Calculations on Tl2ThPuSe4 (space group P2/m, monoclinic) with r2SCAN+rVV10 yield a formation energy of -1.39 eV/atom.
With r2SCAN, we obtain for Ni5Ga3Si2 (space group Cmcm, orthorhombic) a formation energy of -0.44 eV/atom.
Calculations on Fr2KYBr6 (space group Fm-3m, cubic) with r2SCAN+rVV10 yield a formation energy of -2.10 eV/atom.
With r2SCAN+rVV10, we obtain for Ag2AsSe3 (space group Imm2, orthorhombic) a formation energy of -0.08 eV/atom.
With r2SCAN, we obtain for Ti4SnSiN2 (space group P-6m2, hexagonal) a formation energy of -1.22 eV/atom.
Calculations on C10H16MgO14 (space group P2/m, monoclinic) with r2SCAN+rVV10 yield a formation energy of -0.97 eV/atom.
Calculations on LaMg3Al8 (space group P3m1) with r2SCAN yield a formation energy of -0.14 eV/atom.
With r2SCAN, we obtain for Pt4AuZn5 (space group P4/mmm, tetragonal) a formation energy of -0.55 eV/atom.
Calculations on CdPuO4 (space group Cmmm, orthorhombic) with r2SCAN yield a formation energy of -2.22 eV/atom.
Calculations on Co4Pt3 (space group I4/mmm, tetragonal) with r2SCAN yield a formation energy of -0.06 eV/atom.
Calculations on C4H8Cl3MoO2 (space group P-1, triclinic) with r2SCAN+rVV10 yield a formation energy of -0.61 eV/atom.
With r2SCAN, we obtain for AgCuV2O6 (space group C2/c) a formation energy of -1.89 eV/atom.
Calculations on LiCoPO4 (space group Pnma) with r2SCAN+U yield a formation energy of -2.28 eV/atom.
Calculations on Mg2ZrNi (space group P4mm, tetragonal) with r2SCAN yield a formation energy of -0.12 eV/atom.
With r2SCAN, we obtain for Hf2Rh2BiSb (space group Pm, monoclinic) a formation energy of -0.90 eV/atom.
Calculations on YRh3Al2 (space group P6/mmm, hexagonal) with r2SCAN yield a formation energy of -0.94 eV/atom.
With r2SCAN+rVV10, we obtain for KCeAgS3 (space group Cmcm, orthorhombic) a formation energy of -1.51 eV/atom.
With r2SCAN, we obtain for ScHf3N (space group Pmn21, orthorhombic) a formation energy of -0.81 eV/atom.
Calculations on CaPdGaSn (space group R3m, rhombohedral) with r2SCAN yield a formation energy of -0.67 eV/atom.
With r2SCAN, we obtain for CaRhPtGa2 (space group I-4m2, tetragonal) a formation energy of -0.85 eV/atom.
Calculations on Cr2Th3N6 (space group I4/mmm, tetragonal) with r2SCAN yield a formation energy of -1.48 eV/atom.
Calculations on Ca3UO6 (space group P21/c, monoclinic) with r2SCAN yield a formation energy of -3.40 eV/atom. Experimentally, Ca3UO6 (phase not stated) has a formation enthalpy of -3305.4 kJ/mol (298.15 K, solution calorimetry).
With r2SCAN+rVV10, we obtain for Ag3ThI8 (space group R-3m) a formation energy of -0.69 eV/atom.
With r2SCAN, we obtain for Ni5Zn3 (space group Cmmm) a formation energy of -0.16 eV/atom.
Calculations on BiPoO4 (space group Cc, monoclinic) with r2SCAN yield a formation energy of -1.06 eV/atom.
With r2SCAN+rVV10, we obtain for Pm2Cl3 (space group C2/m, monoclinic) a formation energy of -2.24 eV/atom.
With r2SCAN+rVV10, we obtain for CaAg2Bi2 (space group Cmcm) a formation energy of -0.34 eV/atom.
Calculations on MnPd4Au3 (space group I4/mmm, tetragonal) with r2SCAN yield a formation energy of -0.26 eV/atom.
Calculations on Fr2Hg3Ge2S8 (space group P-1) with r2SCAN+rVV10 yield a formation energy of -0.65 eV/atom.
Calculations on Fe2Ti2O7 (space group C2/m, monoclinic) with r2SCAN+U yield a formation energy of -2.48 eV/atom.
With r2SCAN, we obtain for AgScS2 (space group R3m, rhombohedral) a formation energy of -1.39 eV/atom.
With r2SCAN+rVV10, we obtain for NaYTeS (space group R3m, rhombohedral) a formation energy of -1.83 eV/atom.